Computed values

ordered Cr2Al0.5Ga0.5 in #129; HSE06 (remark: doubtful: a missing or small moment may come from starting with too little spin, or none); formation energy 0.59 eV/atom
KTlHg2Sb2 in P-3m1; r2SCAN; formation energy -0.23 eV/atom
NaPbCoH6 in F-43m; BEEF-vdW; formation energy 0.06 eV/atom
tantalum niobium tungsten sulfide TaNbWS6 in #8; LDA; formation energy -1.14 eV/atom
rubidium sodium iron hydride Rb2NaFeH6 in #164; BEEF-vdW; formation energy -0.09 eV/atom
AsCd6Cs3P5Rb3 in #157; LDA (remark: doubtful: it includes the strain energy of another functional's geometry); formation energy -0.37 eV/atom
Pb2ZrTiO6 in P4/mmm; r2SCAN; formation energy -2.62 eV/atom
La6InGa2 intermetallic in #189; vdW-DF3-opt1 (remark: doubtful: it includes the strain energy of another functional's geometry); formation energy -0.40 eV/atom
VPt2Se6 in P-3m1; r2SCAN+D3(BJ); formation energy -0.55 eV/atom
calcium zirconium tin oxide Ca2ZrSnO6 in #6; SevenNet-l3i5 (machine-learned potential); formation energy -2.62 eV/atom
B2PbS6Sr in #148; r2SCAN; formation energy -0.75 eV/atom
HfVCoSi2 in I-4m2; LDA (remark: doubtful); formation energy -0.02 eV/atom
titanium silver zinc fluoride Ti2Ag2ZnF14 in #12; mBEEF (remark: doubtful: it includes the strain energy of another functional's geometry); formation energy -2.68 eV/atom
CuF6GeRb in #149; BEEF-vdW; formation energy -2.35 eV/atom
ScV2Ga4 in I4/mmm; r2SCAN+rVV10; formation energy -0.50 eV/atom
VMo2 in P-3m1; r2SCAN; formation energy -0.12 eV/atom
Cl5NbSTl2 in #107; BLYP; formation energy -1.34 eV/atom
lead cadmium tin selenide PbCdSn2Se4 in #3; LDA (remark: doubtful: it includes the strain energy of another functional's geometry); formation energy -0.49 eV/atom
ReSTe in #186; optB88-vdW; formation energy -0.05 eV/atom
Cr5Ir intermetallic in #123; PBEsol; formation energy 0.02 eV/atom
TaW3Co8 in P-4m2; r2SCAN; formation energy 0.03 eV/atom
rubidium hafnium sulfide Rb4HfS4 in #121; PBEsol; formation energy -1.31 eV/atom
F2OPu2S in #23; SevenNet-l3i5 (machine-learned potential); formation energy -2.92 eV/atom
SSe2Te3Zn6 in #39; PET-MAD-S 1.6+D3(BJ) (machine-learned potential); formation energy -0.71 eV/atom